formula & symmetry & functional & mean atomic volume [Å³ per atom] \\
\hline
Mg$_{2}$LaTaO$_{6}$ & R-3 & r2SCAN & 13 \\